{"formula": "RhV3O9", "sg": "C2/c", "xc": "r2SCAN+SOC", "remark": "The undoped crystal's own electrons and holes change the coefficient by 10 μV/K or more up to 10¹⁹ per cm³ at 900 K, and the second set's often at heavier doping and lower temperature too. Those values, of which some even have their sign reversed, hang on the gap, and on giving electrons and holes the same relaxation time. r2SCAN usually makes a gap too narrow. HSE06 gives these bands a gap of 2.19 eV", "undoped Seebeck coefficient (600 K) [μV/K]": -476, "undoped Seebeck coefficient (900 K) [μV/K]": -367}
{"formula": "GeIrSe", "sg": "P2₁, #4", "xc": "r2SCAN", "rms displacement along one axis at 298 K (Ge) [Å]": 0.064, "rms displacement along one axis at 298 K (Ir) [Å]": 0.053, "rms displacement along one axis at 298 K (Se) [Å]": 0.060}